r2SCAN+rVV10 predicts that the reaction Mo(cht)(CO)3 → Mo(cht)(CO)2* + CO (Mo(cht)(CO)3 = tricarbonyl(cycloheptatriene)molybdenum) at a full inhibitor layer of (dimethylamino)trimethylsilane (bound by SiMe3(NMe2) + H* → SiC3H9* + C2H7N; 2.7 per nm²), less one molecule per cell, on amorphous Al2O3 with 7.2 OH per nm² (1.11 nm² cell) (remark: an unconfirmed saddle; one patch of a glass that a learned potential made; the slab has a lower form) has an atoms-in-molecules (AIM) charge of the reacting O atom at the transition state of -1.35 e, an atoms-in-molecules (AIM) charge of the reacting Mo atom at the transition state of 1.47 e and an atoms-in-molecules (AIM) charge of the reacting C atom at the transition state of 1.13 e. r2SCAN+rVV10 gives the reaction [C6H5O]* + MoCl5 → Cl* + [C6H5O]MoCl4* at a full inhibitor layer of phenol (bound by phenol → C6H5O* + ½ H2; 2.6 per nm²) on bare Mo(110) (1.54 nm² cell) an atoms-in-molecules (AIM) charge of the reacting O atom at the transition state of -1.20 e and an atoms-in-molecules (AIM) charge of the reacting Cl atom at the transition state of -0.63 e. r2SCAN+rVV10 gives the reaction O-H* + MoCl5 → O-MoCl4* + HCl at a full inhibitor layer of bis(dimethylamino)dimethylsilane (bound by SiMe2(NMe2)2 + H* → SiC4H12N* + C2H7N; 1.4 per nm²), less one molecule per cell, on Cu2O(100) with 5.6 bridging OH per nm² (a model of copper's native oxide) (1.43 nm² cell) an atoms-in-molecules (AIM) charge of the reacting O atom at the transition state of -1.16 e, an atoms-in-molecules (AIM) charge of the reacting H atom at the transition state of 0.52 e, an atoms-in-molecules (AIM) charge of the reacting Mo atom at the transition state of 1.93 e and an atoms-in-molecules (AIM) charge of the reacting Cl atom at the transition state of -0.61 e. r2SCAN+rVV10 gives the reaction O-H* + Ru(tmm)(CO)3 → O-Ru(CO)3(tmm·H)* (Ru(tmm)(CO)3 = tricarbonyl(trimethylenemethane)ruthenium) on amorphous WO3 with 4.1 OH per nm² (a model of tungsten's native oxide) (1.46 nm² cell) (remark: one patch of a glass that a learned potential made) an atoms-in-molecules (AIM) charge of the reacting O atom at the transition state of -1.01 e, an atoms-in-molecules (AIM) charge of the reacting H atom at the transition state of 0.32 e, an atoms-in-molecules (AIM) charge of the reacting Ru atom at the transition state of 0.95 e and an atoms-in-molecules (AIM) charge of the reacting C atom at the transition state of -0.22 e. r2SCAN+rVV10 gives the etch step (*O)3SiCl + Cl2(g) → (*O)2SiCl2 + *OCl (Cl2 breaking the Si-O back bond) on α-cristobalite SiO2(101) with 4.9 single silanols per nm² (1.63 nm² cell) (remark: charges from the smooth valence density) a Bader effective charge of the reacting O atom at the reaction's saddle point of -1.10 e and a Bader effective charge of the reacting Si atom at the reaction's saddle point of 3.06 e. r2SCAN+rVV10 gives the reaction [C4H9O3P]H* + HfCp(NMe2)3 → [C4H9O3P]Hf(C5H5)(NMe2)2* + HNMe2 (HfCp(NMe2)3 = (cyclopentadienyl)tris(dimethylamido)hafnium) at a full inhibitor layer of butylphosphonic acid (bound by BuPO3H2 → PC4H10O3* + ½ H2; 5.7 per nm²), less one molecule per cell, on clean Ru(0001) (1.57 nm² periodic slab model) (remark: an unconfirmed saddle; the reference layer relaxed to a lower form) an atoms-in-molecules (AIM) charge of the reacting O atom at the transition state of -1.55 e, an atoms-in-molecules (AIM) charge of the reacting H atom at the transition state of 0.44 e, an atoms-in-molecules (AIM) charge of the reacting Hf atom at the transition state of 2.38 e and an atoms-in-molecules (AIM) charge of the reacting N atom at the transition state of -1.17 e. r2SCAN+rVV10 gives the reaction [C2H5O]* + Mo(PhEt)2 → [C2H5O]Mo(PhEt)* + PhEt (Mo(PhEt)2 = bis(ethylbenzene)molybdenum) at a full inhibitor layer of ethanol (bound by EtOH → C2H5O* + ½ H2; 6.7 per nm²), less one molecule per cell, on bare TiN(100) slab (1.78 nm² periodic slab model) (remark: an unconfirmed saddle) an atoms-in-molecules (AIM) charge of the reacting O atom at the transition state of -1.19 e and an atoms-in-molecules (AIM) charge of the reacting Mo atom at the transition state of 1.01 e. r2SCAN+rVV10 predicts that the reaction [C5H7O2]* + Ru(dmbd)(CO)3 → [C5H7O2]Ru(dmbd)(CO)2* + CO (Ru(dmbd)(CO)3 = tricarbonyl(2,3-dimethylbutadiene)ruthenium) at a full inhibitor layer of acetylacetone (enol) (bound by Hacac + NH2* → C5H7O2* + NH3; 3.4 per nm²) on amorphous Si₃N₄, surface groups: 4.3 NH₂/nm² + 4.3 NH/nm² (1.16 nm² periodic slab model) (remark: an unconfirmed saddle; one patch of a glass that a learned potential made; the slab has a lower form) has an atoms-in-molecules (AIM) charge of the reacting O atom at the transition state of -1.20 e, an atoms-in-molecules (AIM) charge of the reacting Ru atom at the transition state of 0.90 e and an atoms-in-molecules (AIM) charge of the reacting C atom at the transition state of 1.07 e. r2SCAN+rVV10 gives the reaction O-H* + MoCl5 → O-MoCl4* + HCl at a full inhibitor layer of acetylacetone (enol) (bound by Hacac + OH* → C5H7O2* + H2O; 3.1 per nm²) on non-crystalline Ta₂O₅ with 4.7 surface OH groups per square nanometer (1.27 nm² periodic slab model) (remark: one patch of a glass that a learned potential made; the slab has a lower form) an atoms-in-molecules (AIM) charge of the reacting O atom at the transition state of -1.12 e, an atoms-in-molecules (AIM) charge of the reacting H atom at the transition state of 0.50 e, an atoms-in-molecules (AIM) charge of the reacting Mo atom at the transition state of 2.21 e and an atoms-in-molecules (AIM) charge of the reacting Cl atom at the transition state of -0.47 e. r2SCAN+rVV10 predicts that the reaction O-H* + Hf(NMe2)4 → O-Hf(NMe2)3* + HNMe2 (Hf(NMe2)4 = tetrakis(dimethylamido)hafnium) at a full inhibitor layer of pyrrole (bound by pyrrole + OH* → C4H4N* + H2O; 3.3 per nm²) on amorphous HfO2 with 6.7 OH per nm² (1.19 nm² cell) (remark: an unconfirmed saddle; one patch of a glass that a learned potential made) has an atoms-in-molecules (AIM) charge of the reacting O atom at the transition state of -1.34 e, an atoms-in-molecules (AIM) charge of the reacting H atom at the transition state of 0.40 e, an atoms-in-molecules (AIM) charge of the reacting Hf atom at the transition state of 2.42 e and an atoms-in-molecules (AIM) charge of the reacting N atom at the transition state of -1.13 e. r2SCAN+rVV10 gives the reaction HfCl4 → HfCl3* + Cl* at a full inhibitor layer of aniline (bound by aniline + OH* → C6H6N* + H2O; 4.3 per nm²) on amorphous InGaZnO4 with 6.9 OH per nm² (1.16 nm² cell) (remark: an unconfirmed saddle; one patch of a glass that a learned potential made; the slab has a lower form) an atoms-in-molecules (AIM) charge of the reacting O atom at the transition state of -1.33 e, an atoms-in-molecules (AIM) charge of the reacting Ga atom at the transition state of 1.87 e, an atoms-in-molecules (AIM) charge of the reacting Hf atom at the transition state of 2.52 e and an atoms-in-molecules (AIM) charge of the reacting Cl atom at the transition state of -0.70 e. r2SCAN+rVV10 predicts that the etch step *Pt + *O → PtO(g) (the Pt is an adatom, and takes O from the terrace) on Pt(111) whose terrace holds 0.9 O atoms per nm² (in-plane supercell area: 1.07 nm2) (remark: its electronic state is in doubt) has an atomic charge of the reacting O atom at the transition state from Bader analysis of -0.74 e. r2SCAN+rVV10 predicts that the reaction O-H* + MoO2Cl2 → O-MoO2Cl* + HCl at a full inhibitor layer of (dimethylamino)trimethylsilane (bound by SiMe3(NMe2) + H* → SiC3H9* + C2H7N; 2.5 per nm²), less one molecule per cell, on amorphous Si₂N₂O surface terminated with 1.7 NH₂, 3.4 OH and 3.4 NH groups per nm² (1.18 nm² periodic slab model) (remark: one patch of a glass that a learned potential made; the slab has a lower form) has an atoms-in-molecules (AIM) charge of the reacting O atom at the transition state of -1.44 e, an atoms-in-molecules (AIM) charge of the reacting H atom at the transition state of 0.58 e, an atoms-in-molecules (AIM) charge of the reacting N atom at the transition state of -1.51 e, an atoms-in-molecules (AIM) charge of the reacting Mo atom at the transition state of 2.57 e and an atoms-in-molecules (AIM) charge of the reacting Cl atom at the transition state of -0.62 e. r2SCAN+rVV10 predicts that the reaction O-H* + Ru(tmm)(CO)3 → O-Ru(CO)3(tmm·H)* (Ru(tmm)(CO)3 = tricarbonyl(trimethylenemethane)ruthenium) at a full inhibitor layer of acetylacetone (enol) (bound by Hacac + OH* → C5H7O2* + H2O; 2.0 per nm²), less one molecule per cell, on non-crystalline TiO₂ with 4.1 surface OH groups per square nanometer (1.46 nm² periodic slab model) (remark: one patch of a glass that a learned potential made) has an atoms-in-molecules (AIM) charge of the reacting O atom at the transition state of -1.06 e, an atoms-in-molecules (AIM) charge of the reacting H atom at the transition state of 0.25 e, an atoms-in-molecules (AIM) charge of the reacting Ru atom at the transition state of 0.96 e and an atoms-in-molecules (AIM) charge of the reacting C atom at the transition state of -0.19 e. r2SCAN+rVV10 gives the reaction O-H* + O-Zr(NEtMe)3* → (O)2Zr(NEtMe)2* + HNEtMe (later ligand exchange; following O-H* + Zr(NEtMe)4 → O-Zr(NEtMe)3* + HNEtMe; the grafted Zr is bonded to two O of the surface) on hydroxylated monoclinic ZrO2(-111), with 4.5 bridging OH per nm² (1.33 nm² cell) a Bader partial charge of the reacting oxygen atom at the transition state of -1.30 e, a Bader partial charge of the reacting hydrogen atom at the transition state of 0.56 e and a Bader partial charge of the reacting nitrogen atom at the transition state of -1.24 e. r2SCAN+rVV10 predicts that the etch step *SnF + *O + HF(g) + HF(g) → *SnF-F + *O-H + HF(g) (HF splitting its H-F bond over SnF and O, with a second HF as the proton's relay) on fluorinated rutile SnO2(110), with 4.7 terminal F and 4.7 bridging F per nm² (lateral cell size: 1.29 nm²) (remark: sensitive to the slab's thickness; the saddle covers only a later part of the step; charges from the smooth valence density) has a Bader effective charge of the reacting O atom at the reaction's saddle point of -1.29 e and a Bader effective charge of the reacting Sn atom at the reaction's saddle point of 2.60 e.